Crystal, Space group, Case, Functional, Remark, Result
monoclinic CoNiAs4, P21/c, -, r2SCAN, -, magnetic moment 0.00 Bohr magnetons per atom
tetragonal Na2AgAl4Si2, P4/nmm, spin-orbit: if heavy, "phonons alone in r2SCAN, at 300 K", -, "phonon-limited electrical resistivity at 300 K (r2SCAN, including any spin-orbit correction) 25.31 μΩ·cm; r2SCAN electron mean free path at 300 K, including any spin-orbit correction 20.5 nm"
tetragonal ZnGeAs2 (zinc germanium arsenide), P-42c, (103) surface, r2SCAN+rVV10, -, surface formation energy 0.90 J m-2
K4AuO, Cmcm, (061) surface, r2SCAN+rVV10, perhaps lowered by a distortion, surface formation energy 0.23 J m-2